Within hybrid DFT (HSE06), the monoclinic Pd$_4$Au$_3$Sn$_2$ (001) surface in No. 12 (film thickness 8.4 Å) is found to have a DOS near E$_F$ (about ±0.2 eV) of 0.363 states/eV per atom.

Within DFT (r2SCAN), the cubic Po (311) surface in No. 221 (film thickness 7.0 Å) is found to have a DOS near E$_F$ (about ±0.2 eV) of 0.640 states/eV per atom.

Within LDA (VWN), a two-dimensional crystal of monoclinic TaPdTe$_2$ in No. 14 (2 monolayers) (remark: doubtful) is found to have a DOS near E$_F$ (about ±0.2 eV) of 0.469 states/eV per atom.

The (010) surface of Ru2Co2NiAl5 in Amm2 (6.1 Å film) was studied in DFT (r2SCAN), where its DOS near E$_F$ (about ±0.2 eV) equals 0.550 states/eV per atom, its near-E$_F$ spin polarization equals -2.58 % and its max. atomic spin moment m$_s$ equals 1.420 Bohr magnetons.

rhombohedral Pd$_2$AuSn$_4$ in No. 166 was studied in r2SCAN+SOC, where its DOS near E$_F$ (about ±0.2 eV) equals 0.332 states/eV per atom.

Within hybrid DFT (HSE06), a slab cut parallel to the (010) plane of Ba$_2$YS$_3$ (thickness ≈ 13 Å, indices referred to the ordered cell, O substituted for the outermost S) is found to have a DOS near E$_F$ (about ±0.2 eV) of 0.460 states/eV per atom.

the monoclinic Ti$_6$Ni$_2$N (100) surface in No. 12 (film thickness 10.1 Å) was studied in hybrid DFT (HSE06) (remark: doubtful: the k-mesh, or the interpolation on it, may be too coarse), where its DOS near E$_F$ (about ±0.2 eV) equals 0.609 states/eV per atom.

Within hybrid DFT (HSE06), the tetragonal NbRh$_2$Al (110) surface in No. 123 (film thickness 4.1 Å) is found to have a DOS near E$_F$ (about ±0.2 eV) of 0.744 states/eV per atom.

the fcc Co (111) surface (film thickness 14.0 Å) was studied in DFT (r2SCAN), where its DOS near E$_F$ (about ±0.2 eV) equals 0.688 states/eV per atom, its near-E$_F$ spin polarization equals -63.07 % and its max. atomic spin moment m$_s$ equals 1.961 Bohr magnetons.

tetragonal IrPt$_4$Pd$_3$ in No. 139 was studied in DFT (LDA), where its DOS near E$_F$ (about ±0.2 eV) equals 1.565 states/eV per atom.

Within r2SCAN+D3(BJ)-ATM, the cubic LaIrGe (001) surface in No. 198 (film thickness 12.9 Å) is found to have a DOS near E$_F$ (about ±0.2 eV) of 0.520 states/eV per atom.

Within HISS+SOC, a two-dimensional crystal of 4Hb-TaS$_2$ (1 layer thick) is found to have a DOS near E$_F$ (about ±0.2 eV) of 0.396 states/eV per atom.

Within DFT (r2SCAN), the (0001) surface of Ni3AuBi8 in R-3 (3.7 Å film) (remark: doubtful) is found to have a DOS near E$_F$ (about ±0.2 eV) of 0.482 states/eV per atom.

A slab cut parallel to the (001) plane of ZrTi$_3$Nb$_3$ (thickness ≈ 15 Å, indices referred to the ordered cell, Sc substituted for the outermost Zr) was studied in HSE12s, where its DOS near E$_F$ (about ±0.2 eV) equals 1.074 states/eV per atom.

Within r2SCAN+SOC, the tetragonal TaNbW$_2$ (110) surface in No. 123 (film thickness 11.3 Å) is found to have a DOS near E$_F$ (about ±0.2 eV) of 0.779 states/eV per atom.

Within DFT-PBEsol, the (001) surface of Pt5Ni7 in C2/m (16.4 Å film) is found to have a DOS near E$_F$ (about ±0.2 eV) of 1.630 states/eV per atom, a near-E$_F$ spin polarization of -56.70 % and a max. atomic spin moment m$_s$ of 0.853 Bohr magnetons.

The (101) surface of TiBi2 in I4/mcm (6.7 Å film) was studied in MVS, where its DOS near E$_F$ (about ±0.2 eV) equals 0.642 states/eV per atom.

The (0001) surface of Mn3Fe in P63/mmc (11.7 Å film) was studied in hybrid DFT (HSE06), where its DOS near E$_F$ (about ±0.2 eV) equals 0.554 states/eV per atom.

Within DFT (r2SCAN), the (10-10) surface of TaWCo4 in P63mc (8.1 Å film) is found to have a DOS near E$_F$ (about ±0.2 eV) of 1.339 states/eV per atom.

The (0001) surface of SnSb3 in R-3m (11.0 Å film) was studied in hybrid DFT (HSE06) (remark: doubtful), where its DOS near E$_F$ (about ±0.2 eV) equals 0.292 states/eV per atom.

the monoclinic MoAs$_2$ (010) surface in No. 12 (film thickness 8.2 Å) was studied in hybrid DFT (HSE06), where its DOS near E$_F$ (about ±0.2 eV) equals 0.412 states/eV per atom.

Within DFT (r2SCAN), orthorhombic Ir$_3$Zn in No. 44 is found to have a DOS near E$_F$ (about ±0.2 eV) of 0.456 states/eV per atom and a mean Fermi velocity ⟨v$_F$⟩ of 5.596 10⁵ m/s.

the orthorhombic Ca$_2$YAu$_2$AgIn$_3$ (010) surface in No. 38 (film thickness 20.3 Å) was studied in r2SCAN+SOC (remark: doubtful), where its DOS near E$_F$ (about ±0.2 eV) equals 0.516 states/eV per atom.

Within DFT (r2SCAN), tetragonal LaYAu$_4$ in No. 123 is found to have a DOS near E$_F$ (about ±0.2 eV) of 0.447 states/eV per atom.